C<sub>10</sub>H<sub>14</sub>N<sub>2</sub>O<sub>8</sub>²⁻(aq), singlet, protonated at amine N ×2; ligand, in any protonation state: ethylenediaminetetraacetate
functional: B3LYP-D4/C-PCM with 12 explicit outer waters
mean number of solute–H···OH₂ hydrogen bonds to the outer waters: 0.0
average number of solute–outer water hydrogen bonds with the solute as acceptor: 11.3

wurtzite GaN in P6<sub>3</sub>mc, diffusion of nitrogen-site fluorine via nitrogen vacancies, path: the lowest for long-range travel within one plane, charge +3
functional: r²SCAN
remark: the pair may not be bound; a rival form or path lies close; not checked against measurements
lowest principal component of the activation elastic dipole tensor, transition state minus the orientation average of the ground state (positive if the crystal expands): 0.0 eV
intermediate principal value of the saddle-point elastic dipole tensor relative to the orientation-averaged ground state (positive = expansive): 4.7 eV
largest principal value of the saddle-point elastic dipole tensor relative to the orientationally averaged ground-state dipole tensor (positive for lattice expansion): 12.5 eV

gaseous Sn(allyl)Me3, name: (allyl)trimethyltin
functional: ωB97M-V without VV10//ωB97X-D3(BJ)
molecular dipole moment: 0.80 D

O vacancy in the vicinity of the a-Al<sub>2</sub>O<sub>3</sub>/a-HfO<sub>2</sub> interface, 5.0 Å into the amorphous Al2O3 from interface 1, total charge +1, reaction: H in the O vacancy → the vacancy + H on a nearby anion
functional: HSE06
remark: one path at one site in one model; the products have a lower arrangement; not checked against measurements
E<sub>TS</sub> − E<sub>FS</sub>: 0.11 eV
energy difference between final and initial states, E<sub>f</sub> − E<sub>i</sub>: 2.72 eV

a-In–Ga–Zn–O with cation ratio In:Ga:Zn = 5:1:3, O atom (bonded to 4 In; 3.65 Å from the defect) at an O vacancy (charge +2; the missing O was bonded to 2 In and 2 Zn; nearest metals Zn at 2.3 Å, In at 2.6 Å, Zn at 2.8 Å, In at 2.8 Å and Ga at 3.1 Å)
functional: HSE06 on r2SCAN geometries
remark: such values missed their lab check; a learned potential made the glass; includes a lasting rearrangement of the glass
electric quadrupole coupling constant C_Q of the O-17 nucleus: -1.22 MHz

TiF<sub>3</sub>* dissociation into TiF<sub>2</sub>* and F* on Si-terminated C54 TiSi<sub>2</sub>(111) with 8.8 Si adatoms per nm², in-plane cell area 1.36 nm²
functional: harmonic transition-state theory on optB88-vdW//rev-vdW-DF2
remark: the same calculation in rev-vdW-DF2 missed its lab check on clean surfaces' barriers
lg(k<sub>fwd</sub>/s⁻¹) at 200 °C: 5.6
lg(k<sub>fwd</sub>/s⁻¹) at 300 °C: 6.7
lg(k<sub>fwd</sub>/s⁻¹) at 400 °C: 7.5
300 °C reverse rate constant per site at unit coverages, log10(k/s⁻¹): 6.9

bare Ru(0001), (cyclopentadienyl)tris(dimethylamido)hafnium adsorbed on a full inhibitor layer of C6H6 (bound by C6H6 → C6H6*; 2.5 per nm²), less one molecule per cell,, 1.57 nm² cell, gas at 10 Pa
functional: transition-state theory on r2SCAN+rVV10
remark: not checked against measurements; with estimated vibrations
log10 of the fractional coverage of physisorbed or chemisorbed intact molecules in equilibrium with the gas at 250 °C, not counting reactions: -3.9

reaction cyclo[CH2CHCHCHCHCH]* → C6H6* + H* on Si-terminated Mo3Si(110)
functional: rev-vdW-DF2
stretched C-H bond length in the TS geometry (bond breaking): 1.54 Å
rigid-slab imaginary frequency at the first-order saddle point, given as a positive number: 809 cm-1
net Bader charge on the adsorbate in the activated complex: -0.22 e
zero-point energy correction to the forward activation energy: -0.14 eV

the aqueous cleavage of the Si-C bond of Si(OH)3-C2H5 (a cluster model of a low-k film, as made or after a plasma) by HF, 3 further explicit waters, etchant at 1 mol/L, associative path
functional: PBE0-D3(BJ)/SMD//B3LYP-D4
remark: this method missed its lab check
Gibbs free energy of activation ΔG‡ at 25 °C for the greatest climb from the reactants or any previously reached minimum: 161.2 kJ/mol
log10 of the reaction rate per bond in 1/s from the Eyring equation at 25 °C with 1 M etchant: -15.4

B1 N1 in F-43m, under (111)[1-10] shear, all other stress components relaxed
functional: r²SCAN
true (Cauchy) shear stress when sheared by 1.4%: 5.05 GPa
true (Cauchy) shear stress when sheared by 3.5%: 12.6 GPa
true (Cauchy) shear stress when sheared by 7%: 24.8 GPa
true (Cauchy) shear stress when sheared by 10.5%: 36.3 GPa
true (Cauchy) shear stress when sheared by 14%: 46.8 GPa
true (Cauchy) shear stress when sheared by 17.5%: 56.0 GPa

amorphous SiO<sub>2</sub> surface bearing 4.1 OH groups per nm², MoOF4 adsorbed, A = 1.45 nm² per cell
functional: r2SCAN+rVV10
remark: one patch of a glass that a learned potential made; the slab has a lower form
dipole moment change per cell upon adsorption (positive end outward = positive): -0.25 e Å
zero-point energy (ZPE) contribution to the adsorption energy: 0.04 eV
entropy change on adsorption (harmonic approximation, 250 °C, 1 bar): -179 J/(mol K)

the gas-phase dissociative electron attachment e⁻ + Ni(MeCp)2 → Ni(MeCp) + MeCp⁻
functional: ωB97M-V//ωB97X-D3(BJ)
remark: not checked against measurements
thermochemical threshold E<sub>th</sub>(0 K): 1.81 eV

alpha-Al<sub>2</sub>O<sub>3</sub> (0001) bearing 15.3 bridging OH per nm², with 10.2 OH per nm² replaced by F, reaction OH(surface) + HF(g) → F(surface) + H2O(g), surface area of 1.37 nm² per cell
functional: rev-vdW-DF2//r2SCAN+rVV10
remark: not checked against measurements
mean energy of reaction for building up this coverage from zero: -0.51 eV
mean differential reaction energy over the coverage step from 5.1 per nm² to this coverage: -0.37 eV

bare TiN(100) surface, reaction [C5H7O2]* + Mo(PhEt)2 → [C5H7O2]Mo(PhEt)* + PhEt (Mo(PhEt)2 = bis(ethylbenzene)molybdenum) at a full inhibitor layer of acetylacetone (enol) (bound by Hacac → C5H7O2* + ½ H2; 3.4 per nm²), A = 1.78 nm² per cell
functional: optB88-vdW//r2SCAN+rVV10
remark: not checked against measurements; the separated products may be too high
reaction energy to the fully separated products, referenced to the separated reactants: 1.38 eV

a vacancy of O at the 180° domain wall on (100) in polar orthorhombic (Pca21) HfO2, with the tetragonal pattern kept and the polar layers in register, charge +2, defect at (0.25, 0.25, 0.25) of the non-polar parent's cell, 4-fold O site, one defect per 51 Å² of wall, wall moving with oxygen staying in its cation tetrahedron
functional: PBEsol on r2SCAN+rVV10 geometries
remark: not checked against measurements; the fixed cell favours places midway through a step; depends on the cell's width; uncorrected for its images' field, which can attract the wall
energy barrier for the domain wall to step through the defect in the easier direction: 0.036 eV
energy barrier for the domain wall to step through the defect in the harder direction: 0.239 eV
overall migration barrier of the domain wall past the defect in the easier direction: 0.595 eV
overall DW propagation barrier across the defect site (harder direction): 0.608 eV

amorphous WO<sub>3</sub> with 4.1 × 10¹⁴ OH/cm² (model of W native oxide), reaction O-H* + Ru(EtCp)2 → O-Ru(EtCp)* + EtCpH (Ru(EtCp)2 = bis(ethylcyclopentadienyl)ruthenium) at a full inhibitor layer of trimethoxy(propyl)silane (bound by Si(nPr)(OMe)3 + H* → SiC5H13O2* + CH4O; 2.0 per nm²), A = 1.46 nm² per cell
functional: optB88-vdW//r2SCAN+rVV10
remark: not checked against measurements; a surface atom is drawn up, over an unknown barrier; one patch of a glass that a learned potential made
final-state energy with products adsorbed, relative to reactants at infinite separation: 1.84 eV
reaction energy to the fully separated products, referenced to the separated reactants: 2.00 eV

cubic diamond (C), substitutional fluorine atom, net magnetization 2 μB (q = -1), 1 μB (q = -2)
functional: r²SCAN
remark: one charge would lose its carrier to a band; this method missed its lab check
charge-state transition level (-/2-) referenced to the VBM: 4.57 eV
charge-state transition level (-/2-) under the CBM: -0.21 eV

adsorbed Al(N(CH<sub>3</sub>)<sub>2</sub>)2Br on the Al-terminated (110) surface of γ-TiAl
functional: RPBE//rev-vdW-DF2
remark: the same calculation in rev-vdW-DF2 missed its lab check
adsorption energy ΔE<sub>ads</sub> (exothermic negative): -1.40 eV
formation energy relative to Al(s), HBr(g), CH<sub>4</sub>(g), NH<sub>3</sub>(g) and H<sub>2</sub>(g): 1.80 eV

reaction Hf(N(CH3)2)(NH2)* → Hf(N(CH3)2)(NH)* + H* on Hf/N-terminated HfN(100)
functional: r2SCAN+rVV10//rev-vdW-DF2
remark: the same calculation in rev-vdW-DF2 missed its lab check; the program warned about an electronic state; the barrier may be too low, as DFT didn't follow the whole path
activation energy from the adsorbed reactant: 0.84 eV

Ga-Zn-O in the amorphous phase (Ga:Zn at. ratio 5:1), Zn atom (bonded to 5 O; 3.85 Å from the defect) at an O vacancy holding one H (charge +1; as H on metal; the missing O was bonded to 3 Ga; nearest metals Ga at 2.0 Å, Ga at 2.4 Å, Ga at 2.5 Å, Ga at 3.1 Å and Zn at 3.5 Å)
functional: r²SCAN
remark: not checked against measurements; a learned potential made the glass; without the cell's charged background, about 0.2 eV higher per unit of positive charge; with the core hole its sign may differ
initial-state Zn 1s core-level binding energy shift relative to the Zn average in the defect-free film: -0.09 eV
initial-state Zn 1s core-level binding energy shift relative to the same atom in the defect-free structure: -0.02 eV

amorphous Si3N4 with 4.3 NH2 and 4.3 NH per nm², reaction N-H* + MoCl5 → N-MoCl4* + HCl at a full inhibitor layer of 1,2-ethanedithiol (bound by ethanedithiol + NH2* → C2H5S2* + NH3; 3.4 per nm²), 1.16 nm² cell, gas at 10 Pa
functional: transition-state theory on r2SCAN+rVV10
remark: not checked against measurements; its edge-sharing tetrahedra may be unusually reactive; one patch of a glass that a learned potential made; the reference layer relaxed to a lower form; the slab has a lower form; with estimated vibrations
log10 of the net turnover frequency in s⁻¹ at 250 °C, neglecting competing reactions: -14.5
log10 of the net turnover frequency in s⁻¹ at 400 °C, neglecting competing reactions: -11.7
log10 of the net turnover frequency in s⁻¹ at 550 °C, neglecting competing reactions: -9.9

zinc-blende-type Al<sub>0.83</sub>Sc<sub>0.17</sub>N alloyed with La at a cation fraction of 16.7%, σ = 0, single SQS configuration, Al<sub>32</sub>Sc<sub>8</sub>La<sub>8</sub>N<sub>48</sub>
functional: r2SCAN+rVV10
average AIM (Bader) charge of Al: 2.47 e
average AIM (Bader) charge of Sc: 1.85 e
average AIM (Bader) charge of La: 1.78 e
average AIM (Bader) charge of N: -2.25 e

a free-standing (001) film of 6 cation layers cut from polar orthorhombic (Pca21) Hf0.5Zr0.5O2, polar axis c, Hf and Zr in alternate planes, with 3 H2O taken up on each face per 26 Å² cell, faces named by its polarization as cut
functional: r2SCAN on r2SCAN+rVV10 geometries
remark: not checked against measurements; the film left that phase as it relaxed, and what it became depends on the search
slab energy in excess of the bulk crystal and free H<sub>2</sub>O at 0 K, divided by the total area of both surfaces: -0.364 J/m^2
energy above the monoclinic bulk (space group P21/c), with H<sub>2</sub>O referenced to the free molecule at 0 K: -44.7 meV per cation

Si<sub>2</sub>H<sub>6</sub>* → SiH<sub>3</sub>SiH<sub>2</sub>* + H* step on the Ni-terminated δ-Ni<sub>2</sub>Si(100) slab (axes b < a < c)
functional: optB88-vdW//rev-vdW-DF2
remark: the same calculation in rev-vdW-DF2 missed its lab check; it probably has a faster way to split
activation energy from the adsorbed reactant: 0.04 eV
saddle-point energy with respect to the gaseous reactant: -2.67 eV

(10-11) twin boundary in WC-type WC
functional: r2SCAN + Landauer transport
remark: this method missed its lab check on pure metals' clean boundaries
specific resistance: 3.74 fΩ m²
1 − T̄ (T̄ = mean electron transmission probability): 50.4 %
area-normalized Landauer conductance: 0.1348 ×10¹⁵ S/m²

a-In–Ga–Zn–O with cation ratio In:Ga:Zn = 2:1:3, O atom (bonded to 1 In, 1 Ga and 1 Zn at 1.86 to 2.17 Å), melt-quench model no. 1, without defects
functional: LAK on r2SCAN geometries
remark: such values missed their lab check; a learned potential made the glass
electric quadrupole coupling constant C_Q of the O-17 nucleus: 2.71 MHz

cubic SrTiO<sub>3</sub>, silicon replacing strontium, chemical potentials referenced to the elemental phases
functional: rev-vdW-DF2 with HSE06 band edges
remark: the perfect host is probably unstable at 0 K; not checked against measurements
defect formation energy at mid-gap: 2.29 eV
energetically most favorable charge state, Fermi level halfway between VBM and CBM: 2 e

CCHCHCHCHCC + O → CCCHCHCHCC + OH reaction with all species adsorbed on Mo(110)
functional: rev-vdW-DF2
remark: not checked against measurements
reaction energy with each species adsorbed separately: 0.91 eV

SiH(CH<sub>3</sub>)<sub>2</sub>* dissociation to Si(CH<sub>3</sub>)<sub>2</sub>* + H* at the (111) surface of copper
functional: RPBE//rev-vdW-DF2
activation energy from the adsorbed reactant: 0.37 eV

bare W(110) slab, tetrakis(ethylmethylamido)hafnium adsorbed on a full inhibitor layer of butylphosphonic acid (bound by BuPO3H2 → PC4H10O3* + ½ H2; 5.4 per nm²), 1.48 nm² supercell, gas pressure 10 Pa
functional: transition-state theory on rev-vdW-DF2//r2SCAN+rVV10
remark: not checked against measurements; with estimated vibrations
log10 of the fractional coverage of physisorbed or chemisorbed intact molecules in equilibrium with the gas at 250 °C, not counting reactions: -11.5

Pt(111) (clean surface), C atom (in C8H10O2Ru; bonded to 3 C and Ru; one of 2 alike) of the adsorbed product of the step Ru(dmbd)(CO)3 → Ru(dmbd)(CO)2* + CO* (dmbd = 2,3-dimethylbutadiene), adsorbed at an areal density of 0.94/nm²
functional: RPBE ΔSCF on r2SCAN+rVV10 geometries
remark: not checked against measurements; the program warned about the relaxation's electronic state; the product may have lower forms; a charge-transfer final state, so the main line may lie higher
core-level C 1s binding-energy shift (relative to C bonded to 3 C and Ru in gaseous Ru(dmbd)(CO)3, after adding the adsorbate-free surface's work function): -0.79 eV

gaseous SnMe3(SMe), name: (methanethiolato)trimethyltin
functional: binary-encounter-Bethe (BEB) theory on Hartree-Fock orbitals with an ωB97M-V threshold
remark: not checked against measurements
Maxwellian electron-impact ionization rate coefficient at T<sub>e</sub> = 2 eV: 7.5e-16 m³/s
Maxwellian electron-impact ionization rate coefficient at T<sub>e</sub> = 3 eV: 5.2e-15 m³/s
Maxwellian electron-impact ionization rate coefficient at T<sub>e</sub> = 5 eV: 3e-14 m³/s
Maxwellian electron-impact ionization rate coefficient at T<sub>e</sub> = 10 eV: 1.5e-13 m³/s